We ran DFT-PBEsol on boron-doped wurtzite GaN (4.17% of cation sites) ((0001) layer biaxially strained by 0%, one quasi-random Ga46B2N48 structure, one polar domain) (remark: the same calculation in r2SCAN+rVV10 missed its lab check) and found that its piezoelectric constant d33,f of a clamped film (along its normal) is 1.81 pm/V. When Hf on Ir's site at the 1/2⟨110⟩ 60° dislocation in Ir (space group Fm-3m) (Burgers vector 1/2⟨110⟩, line along ⟨110⟩, glide plane (111), one defect per 8.1 Å of line) is calculated with r2SCAN on PBEsol geometries (remark: this method missed its lab check in other metals), the binding energy to the dislocation (positive if they attract) is 0.99 eV. We ran ωB97M-V//ωB97X-D3(BJ) on F⁻ formation from gas-phase SiF(OSiH3)⁻ by neutral loss of Si(OSiH3) (remark: not checked against measurements) and found that its dissociation energy at 0 K is 3.43 eV. When electron-attachment-induced CO loss from gas-phase Ni(CO)2(OH2) giving Ni(CO)(OH2)⁻ is calculated with CCSD(T)//ωB97X-D3(BJ) (remark: not checked against measurements; some of this molecule's thresholds have a large triples correction; spin-contaminated), the thermochemical threshold energy at 0 K is 1.13 eV.